Calculated properties

Formula & Case & Functional & Remark & Result \\
\hline
polar orthorhombic ZrO₂ (space group 29) with cation-site Gd at 12.5% and compensating O vacancies on 3.12% of the O sublattice & stress-free, one quasi-random Zr28Gd4O62 cell & PBEsol & a more distorted form of the stress-free polar phase is lower & mean static permittivity (at fixed strain) 27.7; static permittivity along the long axis a (at fixed strain) 22.0; static permittivity along b (at fixed strain) 27.9; static permittivity along the polar axis c (at fixed strain) 33.3 \\
melt-quenched amorphous InGaZnO₄ (quench rate 270 K/ps) & In atom (neighbours O at 2.07, 2.11, 2.11, 2.14 and 2.21 Å; nearest metal Ga at 3.08 Å), defect-free, quenched sample 7 & LAK ΔSCF on r2SCAN geometries & not checked against measurements; a learned potential made the glass & core-level In 3d binding-energy shift (relative to its element's mean in the defect-free film) 0.11 eV \\